Computed values

- Ra5MoN5 (C2/m): r2SCAN+rVV10 energy of formation -0.84 eV/atom
- Gd5 Ni2 Sb1 (I4/mcm, no. 140): r2SCAN+rVV10 energy of formation -0.52 eV/atom
- Lu4Ru7Ge6 (Im-3m): r2SCAN energy of formation -0.65 eV/atom
- 1T-TiSe2 (P-3m1): PBEsol energy of formation -1.14 eV/atom
- ZrNbO4 (C2/m): r2SCAN energy of formation -3.16 eV/atom
- Bi3 Br1 Se4 (C2/m, no. 12): r2SCAN+rVV10 energy of formation -0.51 eV/atom
- N7 Sr5 W2 (P-1, no. 2): r2SCAN energy of formation -1.16 eV/atom
- alpha-aluminum: r2SCAN energy of formation 0.00 eV/atom
- Fe3 Mn3 O16 P4 (P-1, no. 2): r2SCAN energy of formation -2.14 eV/atom
- In3 O7 V1 (Cmcm, no. 63): r2SCAN energy of formation -2.02 eV/atom
- F5 Li5 Ni2 O2 (I4/mmm, no. 139): r2SCAN+U energy of formation -2.59 eV/atom
- ZrSiSe (P4/nmm): r2SCAN energy of formation -1.21 eV/atom
- Mg4ZnS5 (R3m): r2SCAN+rVV10 energy of formation -1.50 eV/atom
- Bi3 Li1 O6 (P2_1/c, no. 14): r2SCANh energy of formation -1.24 eV/atom
- Pt4Cu5Al (P-1): r2SCAN energy of formation -0.38 eV/atom
- Mg3 Mo1 O6 (R-3, no. 148): r2SCAN+rVV10 energy of formation -2.69 eV/atom